DFT results

Co2Ni2PtCuAl6 [Pmm2]
functional: GGA-PBE
remark: doubtful: it includes the strain energy of another functional's geometry
Co2Ni3CuAl6–Co2Pt3CuAl6 mixing energy (Pmm2 endmembers as reference): 9.703 meV atom⁻¹